Simulation summary

Compound	Symmetry	System	Functional	Remark	Magnetic moment [μB/atom]
orthorhombic Mn<sub>5</sub>Pt	Cmmm	+1.12% shear strain between [001] and [100]	hybrid DFT (HSE06)	-	0.00
trigonal Co<sub>3</sub>AgAl<sub>4</sub>	P3m1	on the lattice of Co3CuAl4	rVV10	-	0.37
cubic VO<sub>2</sub>	Pa-3	on the lattice of SnO2	SOGGA11	-	0.33
rhombohedral Sc<sub>2</sub>TiSbO<sub>6</sub>	R3	-	DFT (r2SCAN)	-	0.10
hexagonal Hf<sub>3</sub>Pt<sub>2</sub>FeAl<sub>3</sub>	P-62m	-	DFT-LDA	-	0.09
orthorhombic HfMnCoPt	Pmmm	-	DFT-LDA	-	0.87
tetragonal AgTlCoCl<sub>4</sub>	I-4	spins 120° spiral	DFT (PBEsol)	-	0.00
EuNi	Cmcm	on the lattice of EuPd	DFT (r2SCAN)	-	3.47
orthorhombic Co<sub>5</sub>Pt<sub>6</sub>	Immm	-	DFT (PBEsol)	-	1.04
orthorhombic MnFe<sub>5</sub>Pd<sub>2</sub>	Pmmm	-	DFT (PBEsol)	-	2.20
tetragonal MgFe<sub>2</sub>B<sub>2</sub>	I4/mmm	-	SOGGA11	-	0.00
orthorhombic VFeCoRh	Pmmm	-	DFT (r2SCAN)	doubtful	0.70
VHfNbS6	R3	-	rev-vdW-DF2	-	0.18
monoclinic Hf<sub>2</sub>FeCo<sub>6</sub>	C2/m	+3% biaxial strain in the (010) plane	mBEEF	-	1.15
rhombohedral LiFeHfSnO<sub>6</sub>	R3	-	PBEsol+SOC	not the ground state	0.50
Co5Fe3	Cmmm	-	DFT-LDA	-	1.98
trigonal RuIrCo	P3m1	at 4 GPa	DFT (PBEsol)	-	0.48
cubic K<sub>2</sub>NaUCl<sub>6</sub>	Fm-3m	-	PBEsol+SOC	-	0.26
monoclinic SrV<sub>2</sub>MoO<sub>8</sub>	C2/m	-2.25% biaxial strain in the (010) plane	ωB97X	-	0.17
cubic MgMnCoPt	F-43m	on the lattice of MgMnRhPt	r²SCAN+rVV10	-	1.31
Hf2CoN2	I4/mmm	-	hybrid DFT (HSE06)	doubtful	0.15
tetragonal FeCo<sub>5</sub>Ga<sub>2</sub>	I4/mmm	+2% uniaxial strain along [100], other dimensions held	DFT (r2SCAN)	-	1.35
rhombohedral CsReF<sub>6</sub>	R-3m	-	mTASK	-	0.25
trigonal V<sub>3</sub>FeAl<sub>2</sub>C<sub>2</sub>	P3m1	-1% biaxial strain in the (0001) plane	DFT (r2SCAN)	-	0.23
monoclinic BaV<sub>3</sub>O<sub>8</sub>	C2/m	-	DFT (PBEsol)	-	0.08
monoclinic RuCo<sub>6</sub>	C2/m	+1% biaxial strain in the (100) plane, other dimensions held	DFT (PBEsol)	doubtful	1.37
hexagonal NaFeH<sub>3</sub>	P6<sub>3</sub>/mmc	spins parallel	DFT (r2SCAN)	-	0.39
CsOsF6	R-3m	-	rVV10	-	0.38
zeta-Mn<sub>2</sub>N	-	-	DFT-LDA	-	1.46
tetragonal TiTaO<sub>4</sub>	I-4m2	+1.6% biaxial strain in the (001) plane	DFT (r2SCAN)	-	0.13
trigonal CsMoSO<sub>6</sub>	P312	-	DFT (PBEsol)	-	0.02
hexagonal FeS	P-6m2	on the lattice of TiS	LDA (VWN)	-	1.35